- single Sb atom on free-standing ML h-BN with an B-rich 5-7 tilt grain boundary (B-B bonds, misorientation 21.8°), at the highest point of the minimum-energy path through the sheet: r2SCAN+rVV10 atom height above the monolayer mid-plane 0.21 Å, QB(Sb) 0.48 e, m_Hirshfeld(Sb) 0.08 μ_B, net magnetic moment (spin) 1 μ_B, nearest-neighbor Sb–N distance 1.98 Å, nearest-neighbor Sb–B distance 2.04 Å